First-principles data

With DFT (PBEsol), we obtain for Hf3VSi2 (Cmmm) a highest Γ-point phonon frequency of the simulation cell of 366.7 cm^-1. Calculations on cadmium carbodiimide (R-3m, #166) with r2SCAN meta-GGA yield a highest Γ-point phonon frequency of the simulation cell of 2074 cm^-1. Calculations on CdZn3TeSe3 (Pm, #6) with HSE06 hybrid DFT yield a highest Γ-point phonon frequency of the simulation cell of 212.1 cm^-1 and a mixing enthalpy with respect to Pmm2 CdZn3Se4 and Pmm2 CdZn3Te4 of 15.20 meV per atom. Calculations on CsRbBr4 (C2/m, #12) with r2SCAN meta-GGA yield a highest Γ-point phonon frequency of the simulation cell of 209.1 cm^-1 and a mixing enthalpy with respect to C2/m CsBr2 and C2/m RbBr2 of 2.946 meV per atom. Calculations on SbTaO4 (Pnc2, #30) with MACE-MPA-0+D3(BJ) (machine-learned potential) yield a highest Γ-point phonon frequency of the simulation cell of 790.4 cm^-1. Calculations on wurtzite cadmium monoxide with r2SCAN meta-GGA yield a highest Γ-point phonon frequency of the simulation cell of 461.2 cm^-1. With r2SCAN meta-GGA, we obtain for HfPb3O8 (Immm, #71) a highest Γ-point phonon frequency of the simulation cell of 701.5 cm^-1. With r²SCAN+D3(BJ), we obtain for 2H-stannic sulfide (P-3m1, #164) a highest Γ-point phonon frequency of the simulation cell of 345.1 cm^-1. Calculations on Mg4Si3GeN8 (P1, #1) with r2SCAN meta-GGA yield a highest Γ-point phonon frequency of the simulation cell of 938.1 cm^-1 and a mixing enthalpy with respect to Pna21 MgSiN2 and Pna21 MgGeN2 of 3.824 meV per atom. Calculations on BaMg3O4 (Pm-3m, #221) with DFT (PBEsol) (remark: doubtful: two programs disagree under PBEsol) yield a highest Γ-point phonon frequency of the simulation cell of 556.1 cm^-1. Calculations on CrF4 (P21/c) with r²SCAN+rVV10 yield a highest Γ-point phonon frequency of the simulation cell of 767.7 cm^-1 and a largest local magnetic moment (spin contribution) of 1.696 μ_B. With SevenNet-l3i5 (machine-learned potential), we obtain for Fe4SbAs (Imma, #74) (remark: doubtful: it relaxed to a cell whose proportions differ from the given one's by over 8%) a highest Γ-point phonon frequency of the simulation cell of 269.1 cm^-1 and a mixing enthalpy with respect to P4/nmm Fe2As and P4/nmm Fe2Sb of 8.237 meV per atom. With r2SCAN meta-GGA, we obtain for Al2Ga2TiO8 (C2/m, #12) a highest Γ-point phonon frequency of the simulation cell of 872.5 cm^-1 and a mixing enthalpy with respect to C2/m Ga4TiO8 and C2/m Al4TiO8 of 6.706 meV per atom. Calculations on rock-salt VC (Fm-3m) with PET-MAD-S 1.6 (machine-learned potential) yield a highest Γ-point phonon frequency of the simulation cell of 601.6 cm^-1. Calculations on Ce3GaO (Pm-3m, #221) with MACE-MPA-0 (machine-learned potential) yield a highest Γ-point phonon frequency of the simulation cell of 374.2 cm^-1. With DFT (PBEsol), we obtain for potassium tetrabromomercurate(II) (C2/m, #12) a highest Γ-point phonon frequency of the simulation cell of 181.7 cm^-1.